Computed values

spinel MgRh2O4 (Fd-3m) by LDA => computed electronic band gap 1.0 eV
Al1 As1 Ga1 N1 (Pmm2) by revPBE+D3 => computed electronic band gap 0.0 eV
Se2 Sn1, two-dimensional crystal by HSE06 => computed electronic band gap 1.4 eV
LaTaN2O (Fmmm), -1% uniaxial strain along [010] by HSE06@PBE => computed electronic band gap 1.9 eV [observed: unstrained LaTaN2O (phase not stated): optical gap 2.0 eV (powder, diffuse reflectance onset)]